Computed values

Compound, Space group, Functional, Volume [Å³/atom]
Bi2TeF4, No. 160, rev-vdW-DF2, 18.6
Al5Ni3Mo4B4, No. 25, DFT (r2SCAN), 11.5